Simulation summary

## RuSrO4 (space group I4_1/a)
HSE06 results
high-frequency relative permittivity: 3.82
refr. index: 1.96
optical anisotropy Δn: 0.005
below-gap reflectance: 0.105
α_e: 10.1 Å³ per formula unit

## RhPS (space group P2_13)
r2SCAN results
powder d_eff: 3.91 pm/V
d_max for E(2ω) ∥ E(ω): 5.35 pm/V
refr. index: 3.955
Miller's delta: 0.001 pm/V